Mn₆Co₅Ge (Cmmm)
functional: r2SCAN
volume: 12.1 Å³ per atom

Li₃Ta₂NbCo₃Al₃ (Imm2)
functional: r²SCAN+rVV10
volume: 12.8 Å³ per atom